[DFT-PBEsol] La3Po4 [I-43d, #220]: mean linear thermal expansion at 300 K in the full quasi-harmonic approximation by PBEsol = 17.9 10⁻⁶/K, share of the positive part of the expansion at 300 K that modes with a negative Grüneisen parameter cancel, by PBEsol = 0.0 %
[PBEsol, fully quasi-harmonic] titanium monoboride [Cmcm, #63]: mean linear thermal expansion at 300 K in the full quasi-harmonic approximation by PBEsol = 5.9 10⁻⁶/K [measured: TiB (Pnma): linear thermal expansion coefficient 8.6 10⁻⁶/K]
[DFT-PBEsol] TmHg2Zn [Fm-3m]: mean linear thermal expansion at 300 K in the full quasi-harmonic approximation by PBEsol = 24.6 10⁻⁶/K, share of the other modes' expansion at 300 K that stiffening modes cancel, by PBEsol = 0.0 %
[DFT-PBEsol] TbTl9 [Cmmm, #65]: mean linear thermal expansion at 300 K in the full quasi-harmonic approximation by PBEsol = 37.4 10⁻⁶/K, share of the other modes' expansion at 300 K that stiffening modes cancel, by PBEsol = 0.0 %, adiabatic warming under pressure at 300 K by PBEsol = 16.0 K/GPa